AlF adlayer on the Rh(100) surface, surface cell area 1.16 nm²
functional: harmonic free energies on RPBE//rev-vdW-DF2
remark: not checked against measurements; rough, and ignores reactions; a lower bound, as no denser layer was counted
coverage in equilibrium with 10 Pa of AlF at 200 °C: 13.8 per nm²